Simulation summary

crystal	space group	functional	result
orthorhombic C₇H₆BrNO	No. 19	r²SCAN+rVV10	VB1–VB2 splitting 0.00 eV
hexagonal AuPtSr₂P₂	No. 187	r2SCAN	volume per atom 22.6 Å^3/atom
trigonal PaCrSiO₆	No. 163	r²SCAN+U	me* 4.50 m0
tetragonal AlGa₈	No. 139	r2SCAN	interband ε2 at 3 eV 3.9; interband ε2 at 5 eV 1.2
monoclinic FeCu₅S₄	No. 6	r2SCAN	net magnetization 0.00 Bohr magnetons per atom
triclinic K₂IF₅	No. 2	r2SCAN	effective hole mass along a direction 17° from the a axis 3.9 m0; effective mass of holes at an angle of 2° to [111] 5.0 m0
CaCoF5	C2/c	r²SCAN+U shifted to the HSE06 gap	long-wavelength limit of the optical refractive index n∞ 1.50; optical dielectric constant 2.26; refractive index at a wavelength of 589 nm 1.52; zero-frequency electronic birefringence Δn(0) 0.095; birefringence at a wavelength of 589 nm 0.109; reciprocal dispersive power 35
orthorhombic AuAs₂	No. 58	r2SCAN	average QTAIM atomic volume of Au 21.4 Å3; average QTAIM atomic volume of As 20.9 Å3